First-principles data

Calculations on a C atom (in C4H12HfN2; bonded to 3 H and N; C-N 1.46 Å) of the adsorbed product of the step Hf(NMe2)3* → Hf(NMe2)2* + NMe2* (earlier: Hf(NMe2)4 dissociates at its bond to NMe2) on clean wurtzite ZnO(10-10) (surface coverage 0.75 nm⁻²) with PBEsol ΔSCF on r²SCAN+rVV10 geometries (remark: not checked against measurements; bonds had lengthened beforehand, which the equation doesn't show; the product may have lower forms) yield a core-level C 1s binding-energy shift relative to C bonded to 3 H and N in gaseous Hf(NMe2)4, a mean over 8 such atoms of 0.15 eV.